Calculated properties

Q: What does ωB97M-V//r²SCAN+rVV10 give for acetylacetone (enol) adsorbed on bare Si(100), with buckled dimers (p(2×2)) (coverage 0.85 per nm², reacted: split into C5H7O (on Si) and OH (on Si), 1 C-O bond opened) (remark: the same calculation in r2SCAN+rVV10 missed its lab check; other products may be lower)?
A: The reactive adsorption energy from the gas (negative if exothermic) is -3.72 eV.